Relaxed structures from a DFT study of the reaction Ge-H* + Zr(NMe2)4 → Ge-NMe2* + ZrH(NMe2)3 (ligand's swap with surface hydrogen) on Ge(100)-(2×1), with one H on each dimer atom

They can include metastable forms and reference structures, such as a clean host or a free molecule. Learned potentials proposed many of the starting structures, and made any amorphous part.

A slab (C8Ge56H48N4Zr), relaxed in r2SCAN+rVV10 with the first 32 atoms held:
117
Lattice="11.3135 0 0 0 11.3135 0 0 0 30" pbc="T T F"
H 3.677 0.849 6.007
H 9.331 0.846 6
H 4.808 1.98 6.007
H 10.467 1.982 6
H 0.846 3.674 6
H 6.505 3.677 6.007
H 1.982 4.811 6
H 7.637 4.808 6.007
H 3.674 6.503 6
H 9.334 6.505 6.007
H 4.811 7.639 6
H 10.465 7.637 6.007
H 0.849 9.334 6.007
H 6.503 9.331 6
H 1.98 10.465 6.007
H 7.639 10.467 6
Ge 2.828 0 6.937
Ge 8.485 0 6.937
Ge 0 2.828 6.937
Ge 5.657 2.828 6.937
Ge 2.828 5.657 6.937
Ge 8.485 5.657 6.937
Ge 0 8.485 6.937
Ge 5.657 8.485 6.937
Ge 1.414 1.414 8.352
Ge 7.071 1.414 8.352
Ge 4.243 4.243 8.352
Ge 9.899 4.243 8.352
Ge 1.414 7.071 8.352
Ge 7.071 7.071 8.352
Ge 4.243 9.899 8.352
Ge 9.899 9.899 8.352
Ge 11.291 0.023 9.757
Ge 2.809 2.847 9.758
Ge 8.506 2.806 9.756
Ge 0.023 5.634 9.758
Ge 5.635 5.68 9.758
Ge 2.851 8.464 9.756
Ge 8.461 8.508 9.757
Ge 5.679 11.291 9.759
Ge 4.245 1.412 11.089
Ge 7.07 4.241 11.082
Ge 9.897 7.071 11.081
Ge 1.418 9.903 11.08
Ge 9.894 1.412 11.251
Ge 1.418 4.241 11.251
Ge 4.247 7.077 11.253
Ge 7.069 9.897 11.257
Ge 5.66 2.829 12.45
Ge 8.483 5.655 12.443
Ge 11.311 8.491 12.434
Ge 2.833 11.308 12.451
Ge 8.479 0 12.716
Ge -0.001 2.825 12.703
Ge 2.836 5.659 12.704
Ge 5.656 8.488 12.726
Ge 1.49 1.331 13.994
Ge 6.987 1.495 14.014
Ge 4.331 4.171 14.002
Ge 9.82 4.318 13.991
Ge 7.149 6.979 14.008
Ge 1.335 7.155 13.978
Ge 9.984 9.824 13.999
Ge 4.159 9.983 14.026
Ge 3.339 2.319 15.248
Ge 10.803 6.175 15.239
Ge 9.039 7.934 15.23
Ge 5.101 0.561 15.267
Ge 7.967 3.354 15.263
Ge 6.203 5.112 15.272
Ge 2.282 9.007 15.258
Ge 0.536 10.778 15.256
H 5.136 7.738 16.593
H 6.309 9.061 16.562
H 5.447 0.235 16.726
H 2.963 2.692 16.693
H 8.35 2.992 16.708
H 5.846 5.467 16.723
H 11.2 5.798 16.673
H 8.692 8.321 16.683
H 2.602 8.617 16.709
H 0.184 11.149 16.705
H 9.248 0.312 16.909
H 7.764 10.667 16.854
C 5.61 8.522 17.21
H 4.81 9.225 17.492
C 8.431 11.216 17.527
H 7.865 0.766 17.915
H 9.694 4.992 18.264
N 6.279 7.968 18.358
H 4.929 6.358 18.62
N 8.922 10.366 18.584
H 0.231 6.654 18.711
H 8.055 5.419 18.779
H 10.735 0.1 18.911
C 9.114 5.524 19.034
N 9.48 6.919 19.117
Zr 8.158 8.494 19.078
C 5.357 7.206 19.178
C 10.873 7.106 19.456
H 4.513 7.822 19.526
H 11.118 8.172 19.511
C 9.836 11.078 19.451
H 9.368 0.662 19.886
H 9.289 4.998 19.986
H 5.862 6.805 20.061
H 10.16 10.443 20.28
H 11.119 6.656 20.431
H 6.83 10.435 20.718
N 7.883 8.655 21.109
C 7.109 9.793 21.562
H 8.855 6.952 21.828
H 6.179 9.486 22.064
C 8.271 7.795 22.199
H 7.675 10.416 22.271
H 7.396 7.393 22.735
H 8.88 8.33 22.945

A slab (C8Ge56H48N4Zr), relaxed in r2SCAN+rVV10 with the first 32 atoms held:
117
Lattice="11.3135 0 0 0 11.3135 0 0 0 30" pbc="T T F"
H 3.677 0.849 6.007
H 9.331 0.846 6
H 4.808 1.98 6.007
H 10.467 1.982 6
H 0.846 3.674 6
H 6.505 3.677 6.007
H 1.982 4.811 6
H 7.637 4.808 6.007
H 3.674 6.503 6
H 9.334 6.505 6.007
H 4.811 7.639 6
H 10.465 7.637 6.007
H 0.849 9.334 6.007
H 6.503 9.331 6
H 1.98 10.465 6.007
H 7.639 10.467 6
Ge 2.828 0 6.937
Ge 8.485 0 6.937
Ge 0 2.828 6.937
Ge 5.657 2.828 6.937
Ge 2.828 5.657 6.937
Ge 8.485 5.657 6.937
Ge 0 8.485 6.937
Ge 5.657 8.485 6.937
Ge 1.414 1.414 8.352
Ge 7.071 1.414 8.352
Ge 4.243 4.243 8.352
Ge 9.899 4.243 8.352
Ge 1.414 7.071 8.352
Ge 7.071 7.071 8.352
Ge 4.243 9.899 8.352
Ge 9.899 9.899 8.352
Ge 11.288 0.023 9.758
Ge 8.507 2.807 9.758
Ge 2.806 2.851 9.758
Ge 0.019 5.635 9.758
Ge 5.637 5.676 9.759
Ge 2.852 8.463 9.755
Ge 8.464 8.508 9.759
Ge 5.68 11.29 9.757
Ge 4.245 1.414 11.08
Ge 7.072 4.24 11.088
Ge 9.897 7.071 11.086
Ge 1.414 9.898 11.077
Ge 9.894 1.414 11.256
Ge 1.408 4.24 11.252
Ge 4.246 7.072 11.25
Ge 7.076 9.904 11.256
Ge 2.822 0.005 12.434
Ge 5.664 2.816 12.448
Ge 0.005 8.484 12.441
Ge 8.479 5.662 12.452
Ge 8.486 0.003 12.728
Ge 11.304 2.827 12.716
Ge 2.826 5.656 12.699
Ge 5.663 8.488 12.708
Ge 1.487 1.326 14
Ge 6.989 1.498 14.034
Ge 4.318 4.157 13.978
Ge 9.812 4.33 14.008
Ge 7.154 7 14.015
Ge 1.338 7.148 13.996
Ge 9.99 9.812 14.001
Ge 4.16 9.987 13.979
Ge 3.346 2.307 15.247
Ge 6.158 5.134 15.25
Ge 2.317 9.01 15.243
Ge 5.098 0.534 15.259
Ge 7.941 3.386 15.277
Ge 10.788 6.191 15.26
Ge 9.032 7.959 15.267
Ge 0.543 10.765 15.262
H 8.965 0.363 16.501
H 5.412 0.142 16.713
H 2.974 2.688 16.692
H 8.321 3.051 16.73
H 5.729 5.485 16.684
H 11.169 5.818 16.706
H 8.71 8.341 16.726
H 2.732 8.634 16.676
H 0.176 11.119 16.712
H 7.778 10.434 16.94
C 8.355 11.276 17.331
H 7.983 6.204 17.448
H 6.261 8.074 17.507
H 7.645 0.759 17.608
H 10.584 1.129 18.291
N 9.169 10.871 18.444
C 8.12 6.395 18.527
H 1.418 7.807 18.6
C 6.494 8.154 18.582
H 0.997 9.526 18.603
H 9.148 6.121 18.773
N 7.86 7.773 18.86
H 6.308 9.194 18.876
C 9.892 0.677 19.018
H 7.441 5.709 19.056
H 5.77 7.523 19.12
C 1.038 8.629 19.225
H 9.212 1.471 19.364
Zr 9.193 9.169 19.609
N 11.046 8.328 19.756
H 10.489 0.356 19.88
H 0.033 6.246 20.035
H 1.776 8.798 20.023
C 11.035 7.144 20.589
H 6.971 10.811 20.608
H 10.025 6.948 20.979
H 0.385 7.245 21.461
N 8.591 9.796 21.488
C 7.376 10.573 21.599
H 7.552 0.218 22.111
H 6.589 10.043 22.158
H 10.107 8.968 22.675
C 9.177 9.53 22.78
H 9.413 10.461 23.318
H 8.502 8.948 23.428

A slab (C8Ge56H48N4Zr), relaxed in r2SCAN+rVV10 with the first 32 atoms held:
117
Lattice="11.3135 0 0 0 11.3135 0 0 0 30" pbc="T T F"
H 3.677 0.848 6.007
H 9.331 0.846 6
H 4.808 1.98 6.007
H 10.467 1.982 6
H 0.846 3.674 6
H 6.505 3.677 6.007
H 1.982 4.811 6
H 7.637 4.808 6.007
H 3.674 6.503 6
H 9.334 6.505 6.007
H 4.811 7.639 6
H 10.465 7.637 6.007
H 0.848 9.334 6.007
H 6.503 9.331 6
H 1.98 10.465 6.007
H 7.639 10.467 6
Ge 2.828 0 6.937
Ge 8.485 0 6.937
Ge 0 2.828 6.937
Ge 5.657 2.828 6.937
Ge 2.828 5.657 6.937
Ge 8.485 5.657 6.937
Ge 0 8.485 6.937
Ge 5.657 8.485 6.937
Ge 1.414 1.414 8.352
Ge 7.071 1.414 8.352
Ge 4.243 4.243 8.352
Ge 9.899 4.243 8.352
Ge 1.414 7.071 8.352
Ge 7.071 7.071 8.352
Ge 4.243 9.899 8.352
Ge 9.899 9.899 8.352
Ge 11.29 0.023 9.757
Ge 8.506 2.807 9.759
Ge 2.807 2.85 9.757
Ge 0.02 5.637 9.757
Ge 5.637 5.679 9.76
Ge 2.852 8.462 9.758
Ge 8.46 8.507 9.759
Ge 5.682 11.288 9.757
Ge 4.247 1.413 11.078
Ge 7.072 4.243 11.088
Ge 9.895 7.071 11.085
Ge 1.415 9.901 11.078
Ge 1.415 4.246 11.249
Ge 9.895 1.412 11.255
Ge 4.248 7.074 11.256
Ge 7.068 9.896 11.259
Ge 5.659 2.824 12.444
Ge 11.309 8.492 12.437
Ge 2.835 11.311 12.436
Ge 8.484 5.658 12.454
Ge 11.312 2.833 12.703
Ge 2.831 5.66 12.707
Ge 5.658 8.484 12.729
Ge 8.481 11.309 12.718
Ge 1.5 1.339 13.975
Ge 6.985 1.49 14.007
Ge 4.327 4.162 13.995
Ge 9.821 4.322 14.005
Ge 7.161 6.989 14.023
Ge 1.329 7.158 13.984
Ge 9.978 9.814 14.007
Ge 4.153 9.982 14.013
Ge 3.349 2.306 15.249
Ge 0.533 10.803 15.238
Ge 5.111 0.542 15.264
Ge 7.96 3.349 15.263
Ge 6.193 5.109 15.261
Ge 10.799 6.184 15.255
Ge 9.031 7.948 15.282
Ge 2.27 9.024 15.252
H 5.47 0.179 16.714
H 2.962 2.681 16.691
H 8.333 2.969 16.707
H 5.804 5.45 16.708
H 11.221 5.8 16.683
H 8.656 8.332 16.729
H 2.585 8.643 16.706
H 5.118 9.03 16.717
H 0.198 11.214 16.68
H 8.993 10.862 16.764
H 6.32 7.843 17.241
C 5.391 8.347 17.538
H 7.539 0.042 17.648
H 4.607 7.575 17.595
C 8.592 11.097 17.765
H 8.739 5.475 17.906
H 9.129 0.677 18.119
H 10.646 9.277 18.074
H 9.79 6.751 18.533
H 3.994 10.438 18.525
N 8.734 9.993 18.679
C 9.015 6.036 18.817
N 5.563 9.049 18.792
H 6.523 5.149 18.919
C 10.111 9.653 18.962
C 4.347 9.68 19.242
H 10.677 10.514 19.349
N 7.879 6.708 19.394
H 3.529 8.951 19.361
H 9.465 5.31 19.512
Zr 7.42 8.716 19.607
H 10.168 8.865 19.728
C 6.835 5.777 19.769
H 5.941 6.309 20.119
H 4.508 10.171 20.203
H 7.153 5.1 20.577
H 7.84 11.254 21.292
N 7.285 9.252 21.589
C 7.562 10.577 22.103
H 6.746 7.331 22.251
C 6.94 8.33 22.65
H 6.686 11.004 22.614
H 8.387 10.566 22.831
H 6.039 8.654 23.192
H 7.749 8.237 23.39

A slab (C2Ge56H29N), relaxed in r2SCAN+rVV10 with the first 32 atoms held:
88
Lattice="11.3135 0 0 0 11.3135 0 0 0 30" pbc="T T F"
H 3.677 0.849 6.007
H 9.331 0.846 6
H 4.808 1.98 6.007
H 10.467 1.982 6
H 0.846 3.674 6
H 6.505 3.677 6.007
H 1.982 4.811 6
H 7.637 4.808 6.007
H 3.674 6.503 6
H 9.334 6.505 6.007
H 4.811 7.639 6
H 10.465 7.637 6.007
H 0.849 9.334 6.007
H 6.503 9.331 6
H 1.98 10.465 6.007
H 7.639 10.467 6
Ge 2.828 0 6.937
Ge 8.485 0 6.937
Ge 0 2.828 6.937
Ge 5.657 2.828 6.937
Ge 2.828 5.657 6.937
Ge 8.485 5.657 6.937
Ge 0 8.485 6.937
Ge 5.657 8.485 6.937
Ge 1.414 1.414 8.352
Ge 7.071 1.414 8.352
Ge 4.243 4.243 8.352
Ge 9.899 4.243 8.352
Ge 1.414 7.071 8.352
Ge 7.071 7.071 8.352
Ge 4.243 9.899 8.352
Ge 9.899 9.899 8.352
Ge 11.291 0.02 9.758
Ge 8.507 2.805 9.754
Ge 2.807 2.85 9.758
Ge 0.023 5.636 9.758
Ge 5.635 5.679 9.757
Ge 2.847 8.465 9.758
Ge 8.463 8.508 9.759
Ge 5.68 11.291 9.758
Ge 4.245 1.413 11.084
Ge 7.07 4.238 11.079
Ge 9.902 7.074 11.086
Ge 1.407 9.895 11.09
Ge 9.895 1.411 11.249
Ge 4.242 7.074 11.249
Ge 1.415 4.244 11.253
Ge 7.074 9.904 11.256
Ge 5.659 2.827 12.448
Ge 8.489 5.65 12.437
Ge 2.831 11.309 12.442
Ge 11.3 8.491 12.463
Ge 8.49 0 12.722
Ge -0.001 2.821 12.703
Ge 2.833 5.66 12.71
Ge 5.658 8.487 12.709
Ge 1.497 1.331 13.99
Ge 6.988 1.497 14.012
Ge 4.327 4.166 14
Ge 9.817 4.311 13.993
Ge 7.146 6.976 13.987
Ge 1.338 7.153 14.002
Ge 9.963 9.814 14.037
Ge 4.161 9.982 14.006
Ge 3.349 2.307 15.249
Ge 5.111 0.543 15.262
Ge 7.952 3.366 15.267
Ge 6.186 5.129 15.265
Ge 10.81 6.151 15.256
Ge 9.017 7.884 15.273
Ge 2.296 9.018 15.266
Ge 0.535 10.789 15.259
H 6.51 8.737 16.435
H 5.458 0.185 16.718
H 2.968 2.681 16.692
H 8.34 3 16.71
H 5.806 5.519 16.703
H 11.185 5.758 16.696
H 2.676 8.64 16.709
H 0.187 11.194 16.702
H 7.538 10.124 16.857
N 8.459 8.199 17.016
C 7.304 9.075 17.108
H 9.824 9.633 17.827
H 10.366 7.94 17.859
C 9.495 8.59 17.958
H 6.906 9.059 18.128
H 9.116 8.487 18.98

A slab (C2Ge56H29N), relaxed in r2SCAN+rVV10 with the first 32 atoms held:
88
Lattice="11.3135 0 0 0 11.3135 0 0 0 30" pbc="T T F"
H 3.677 0.849 6.007
H 9.331 0.846 6
H 4.808 1.98 6.007
H 10.467 1.982 6
H 0.846 3.674 6
H 6.505 3.677 6.007
H 1.982 4.811 6
H 7.637 4.808 6.007
H 3.674 6.503 6
H 9.334 6.505 6.007
H 4.811 7.639 6
H 10.465 7.637 6.007
H 0.849 9.334 6.007
H 6.503 9.331 6
H 1.98 10.465 6.007
H 7.639 10.467 6
Ge 2.828 0 6.937
Ge 8.485 0 6.937
Ge 0 2.828 6.937
Ge 5.657 2.828 6.937
Ge 2.828 5.657 6.937
Ge 8.485 5.657 6.937
Ge 0 8.485 6.937
Ge 5.657 8.485 6.937
Ge 1.414 1.414 8.352
Ge 7.071 1.414 8.352
Ge 4.243 4.243 8.352
Ge 9.899 4.243 8.352
Ge 1.414 7.071 8.352
Ge 7.071 7.071 8.352
Ge 4.243 9.899 8.352
Ge 9.899 9.899 8.352
Ge 11.291 0.022 9.759
Ge 8.506 2.81 9.758
Ge 2.806 2.851 9.758
Ge 0.021 5.635 9.758
Ge 5.635 5.679 9.759
Ge 2.849 8.464 9.756
Ge 8.463 8.506 9.759
Ge 5.681 11.289 9.756
Ge 4.245 1.412 11.078
Ge 7.074 4.248 11.089
Ge 9.9 7.071 11.086
Ge 1.414 9.897 11.084
Ge 9.898 1.417 11.251
Ge 1.413 4.245 11.255
Ge 4.236 7.069 11.251
Ge 7.072 9.898 11.255
Ge 2.832 -0.001 12.44
Ge 5.66 2.822 12.44
Ge 0.005 8.48 12.448
Ge 8.49 5.661 12.457
Ge 8.49 0 12.711
Ge 11.311 2.832 12.713
Ge 2.825 5.658 12.719
Ge 5.647 8.484 12.708
Ge 1.504 1.337 13.991
Ge 6.991 1.491 14
Ge 4.324 4.15 13.992
Ge 9.823 4.329 14.016
Ge 7.132 6.987 14.005
Ge 1.324 7.148 14.019
Ge 9.989 9.821 13.995
Ge 4.158 9.982 14.003
Ge 5.131 0.525 15.263
Ge 3.365 2.291 15.258
Ge 7.955 3.352 15.26
Ge 6.181 5.108 15.256
Ge 10.766 6.199 15.284
Ge 8.973 7.991 15.268
Ge 2.292 9.022 15.263
Ge 0.534 10.798 15.25
H 5.508 0.145 16.706
H 2.983 2.673 16.699
H 8.324 2.97 16.704
H 5.783 5.468 16.698
H 11.173 5.796 16.714
H 2.672 8.654 16.71
H 0.163 11.201 16.688
H 6.423 8.18 16.752
N 8.464 8.641 16.931
C 7.209 8.204 17.51
H 10.456 9.054 17.457
C 9.519 8.742 17.923
H 7.265 7.208 17.977
H 6.901 8.917 18.283
H 9.701 7.794 18.453
H 9.253 9.499 18.67

A slab (C2Ge56H29N), relaxed in r2SCAN+rVV10 with the first 32 atoms held:
88
Lattice="11.3135 0 0 0 11.3135 0 0 0 30" pbc="T T F"
H 3.677 0.849 6.007
H 9.331 0.846 6
H 4.808 1.98 6.007
H 10.467 1.982 6
H 0.846 3.674 6
H 6.505 3.677 6.007
H 1.982 4.811 6
H 7.637 4.808 6.007
H 3.674 6.503 6
H 9.334 6.505 6.007
H 4.811 7.639 6
H 10.465 7.637 6.007
H 0.849 9.334 6.007
H 6.503 9.331 6
H 1.98 10.465 6.007
H 7.639 10.467 6
Ge 2.828 0 6.937
Ge 8.485 0 6.937
Ge 0 2.828 6.937
Ge 5.657 2.828 6.937
Ge 2.828 5.657 6.937
Ge 8.485 5.657 6.937
Ge 0 8.485 6.937
Ge 5.657 8.485 6.937
Ge 1.414 1.414 8.352
Ge 7.071 1.414 8.352
Ge 4.243 4.243 8.352
Ge 9.899 4.243 8.352
Ge 1.414 7.071 8.352
Ge 7.071 7.071 8.352
Ge 4.243 9.899 8.352
Ge 9.899 9.899 8.352
Ge 11.29 0.023 9.761
Ge 8.506 2.811 9.758
Ge 2.806 2.851 9.756
Ge 0.019 5.638 9.758
Ge 5.634 5.68 9.761
Ge 2.845 8.465 9.758
Ge 8.464 8.505 9.759
Ge 5.687 11.283 9.753
Ge 4.249 1.407 11.065
Ge 7.076 4.249 11.09
Ge 9.898 7.073 11.092
Ge 1.407 9.894 11.091
Ge 1.411 4.247 11.249
Ge 9.897 1.42 11.253
Ge 4.236 7.073 11.253
Ge 7.076 9.894 11.257
Ge 5.661 2.815 12.429
Ge 2.841 11.309 12.43
Ge 8.488 5.663 12.464
Ge 11.307 8.482 12.466
Ge 8.493 -0.001 12.713
Ge 11.311 2.838 12.711
Ge 2.818 5.66 12.712
Ge 5.657 8.478 12.713
Ge 1.511 1.339 13.969
Ge 6.99 1.489 13.996
Ge 4.317 4.145 13.969
Ge 9.824 4.335 14.024
Ge 7.142 6.987 14.022
Ge 1.322 7.147 14.025
Ge 9.981 9.828 14.024
Ge 4.167 9.98 13.997
Ge 3.36 2.297 15.244
Ge 6.169 5.091 15.235
Ge 0.563 10.802 15.236
Ge 5.124 0.533 15.258
Ge 7.952 3.349 15.255
Ge 10.769 6.201 15.307
Ge 8.983 7.984 15.321
Ge 2.306 9.019 15.257
H 5.495 0.163 16.705
H 2.974 2.683 16.683
H 8.311 2.972 16.703
H 5.741 5.407 16.678
H 11.159 5.811 16.743
H 2.684 8.66 16.705
H 0.249 11.234 16.678
H 6.336 8.777 16.822
H 8.262 10.637 16.847
N 8.458 8.505 17.036
H 6.877 7.139 17.242
H 9.877 10.034 17.277
C 7.083 8.197 17.392
C 8.811 9.862 17.414
H 6.93 8.417 18.454
H 8.585 10.009 18.475

A slab (C2Ge56H29N), relaxed in r2SCAN+rVV10 with the first 32 atoms held:
88
Lattice="11.3135 0 0 0 11.3135 0 0 0 30" pbc="T T F"
H 3.677 0.848 6.007
H 9.331 0.846 6
H 4.808 1.98 6.007
H 10.467 1.982 6
H 0.846 3.674 6
H 6.505 3.677 6.007
H 1.982 4.811 6
H 7.637 4.808 6.007
H 3.674 6.503 6
H 9.334 6.505 6.007
H 4.811 7.639 6
H 10.465 7.637 6.007
H 0.848 9.334 6.007
H 6.503 9.331 6
H 1.98 10.465 6.007
H 7.639 10.467 6
Ge 2.828 0 6.937
Ge 8.485 0 6.937
Ge 0 2.828 6.937
Ge 5.657 2.828 6.937
Ge 2.828 5.657 6.937
Ge 8.485 5.657 6.937
Ge 0 8.485 6.937
Ge 5.657 8.485 6.937
Ge 1.414 1.414 8.352
Ge 7.071 1.414 8.352
Ge 4.243 4.243 8.352
Ge 9.899 4.243 8.352
Ge 1.414 7.071 8.352
Ge 7.071 7.071 8.352
Ge 4.243 9.899 8.352
Ge 9.899 9.899 8.352
Ge 11.291 0.02 9.758
Ge 8.507 2.806 9.755
Ge 2.807 2.85 9.758
Ge 0.022 5.636 9.759
Ge 5.635 5.68 9.758
Ge 2.847 8.465 9.758
Ge 8.463 8.507 9.76
Ge 5.681 11.291 9.758
Ge 4.245 1.413 11.082
Ge 7.071 4.239 11.08
Ge 9.901 7.074 11.087
Ge 1.407 9.894 11.089
Ge 9.895 1.412 11.248
Ge 1.415 4.244 11.253
Ge 4.243 7.075 11.25
Ge 7.074 9.903 11.257
Ge 5.658 2.827 12.446
Ge 8.488 5.651 12.439
Ge 2.831 11.31 12.44
Ge 11.301 8.491 12.463
Ge 8.49 0 12.719
Ge 11.312 2.822 12.702
Ge 2.833 5.66 12.71
Ge 5.658 8.487 12.711
Ge 1.497 1.332 13.988
Ge 6.988 1.496 14.007
Ge 4.328 4.166 13.999
Ge 9.817 4.311 13.994
Ge 7.147 6.977 13.992
Ge 1.338 7.153 14.003
Ge 9.963 9.815 14.036
Ge 4.16 9.982 14.006
Ge 3.348 2.308 15.247
Ge 5.11 0.545 15.26
Ge 7.953 3.36 15.264
Ge 6.187 5.125 15.266
Ge 10.811 6.15 15.259
Ge 9.02 7.887 15.275
Ge 2.295 9.02 15.265
Ge 0.535 10.792 15.257
H 6.544 8.83 16.417
H 5.459 0.187 16.715
H 2.967 2.681 16.691
H 8.339 2.984 16.706
H 5.806 5.51 16.705
H 11.191 5.755 16.697
H 2.675 8.643 16.709
H 0.188 11.199 16.7
H 7.613 10.181 16.86
N 8.465 8.223 17.016
C 7.341 9.138 17.1
H 9.878 9.611 17.825
H 10.361 7.9 17.864
C 9.512 8.58 17.96
H 6.932 9.13 18.117
H 9.127 8.495 18.981

A slab (C2Ge56H29N), relaxed in r2SCAN+rVV10 with the first 32 atoms held:
88
Lattice="11.3135 0 0 0 11.3135 0 0 0 30" pbc="T T F"
H 3.677 0.849 6.007
H 9.331 0.846 6
H 4.808 1.98 6.007
H 10.467 1.982 6
H 0.846 3.674 6
H 6.505 3.677 6.007
H 1.982 4.811 6
H 7.637 4.808 6.007
H 3.674 6.503 6
H 9.334 6.505 6.007
H 4.811 7.639 6
H 10.465 7.637 6.007
H 0.849 9.334 6.007
H 6.503 9.331 6
H 1.98 10.465 6.007
H 7.639 10.467 6
Ge 2.828 0 6.937
Ge 8.485 0 6.937
Ge 0 2.828 6.937
Ge 5.657 2.828 6.937
Ge 2.828 5.657 6.937
Ge 8.485 5.657 6.937
Ge 0 8.485 6.937
Ge 5.657 8.485 6.937
Ge 1.414 1.414 8.352
Ge 7.071 1.414 8.352
Ge 4.243 4.243 8.352
Ge 9.899 4.243 8.352
Ge 1.414 7.071 8.352
Ge 7.071 7.071 8.352
Ge 4.243 9.899 8.352
Ge 9.899 9.899 8.352
Ge 11.291 0.022 9.757
Ge 2.806 2.85 9.758
Ge 8.506 2.81 9.758
Ge 0.02 5.634 9.759
Ge 5.637 5.679 9.758
Ge 2.851 8.463 9.754
Ge 8.463 8.507 9.759
Ge 5.679 11.29 9.758
Ge 4.243 1.412 11.082
Ge 7.076 4.249 11.089
Ge 9.897 7.069 11.086
Ge 1.417 9.899 11.08
Ge 4.245 7.075 11.248
Ge 9.896 1.414 11.25
Ge 1.412 4.242 11.253
Ge 7.068 9.896 11.256
Ge 5.661 2.826 12.44
Ge 0.006 8.483 12.44
Ge 2.829 11.312 12.447
Ge 8.479 5.669 12.462
Ge 11.31 2.824 12.71
Ge 2.835 5.658 12.702
Ge 5.657 8.48 12.719
Ge 8.484 11.312 12.711
Ge 1.491 1.329 13.999
Ge 6.988 1.497 14.006
Ge 4.325 4.159 13.988
Ge 9.817 4.32 14.002
Ge 7.156 7.007 14.034
Ge 1.346 7.154 13.994
Ge 9.994 9.823 13.993
Ge 4.161 9.982 14.008
Ge 3.349 2.308 15.248
Ge 5.113 0.546 15.261
Ge 7.951 3.362 15.265
Ge 6.179 5.122 15.256
Ge 10.821 6.16 15.258
Ge 9.083 7.95 15.275
Ge 2.297 9.018 15.266
Ge 0.532 10.784 15.267
H 8.117 10.419 16.419
H 5.471 0.198 16.716
H 2.977 2.689 16.692
H 8.327 2.983 16.71
H 5.773 5.468 16.699
H 11.216 5.782 16.697
H 2.672 8.633 16.708
H 0.148 11.164 16.706
H 6.774 9.33 16.835
N 8.738 8.501 17.016
C 7.809 9.614 17.093
H 7.36 7.079 17.825
H 9.074 6.607 17.862
C 8.389 7.45 17.959
H 7.796 10.017 18.112
H 8.473 7.836 18.981

A molecule (C6H19N3Zr), relaxed in r2SCAN+rVV10:
29
C6H19N3Zr
H 0.747 -0.865 -2.224
Zr 0.179 -0.206 -0.533
C 2.635 0.839 1.295
N 1.714 0.917 0.188
C 1.941 2.077 -0.654
H 3.677 0.777 0.953
H 2.558 1.722 1.946
H 2.424 -0.042 1.904
H 1.805 3.019 -0.104
H 1.236 2.087 -1.499
H 2.95 2.079 -1.088
C 1.026 -2.588 0.863
N -0.193 -1.838 0.622
C -1.353 -2.442 1.23
H 1.266 -2.651 1.934
H 1.881 -2.109 0.363
H 0.964 -3.61 0.468
H -2.243 -1.844 1.029
H -1.53 -3.457 0.847
H -1.241 -2.521 2.321
C -1.871 2.283 -0.784
N -1.496 0.894 -0.881
C -2.569 0.053 -1.377
H -1.039 2.877 -0.402
H -2.164 2.694 -1.761
H -2.723 2.424 -0.104
H -2.237 -0.992 -1.459
H -3.445 0.067 -0.713
H -2.899 0.357 -2.38
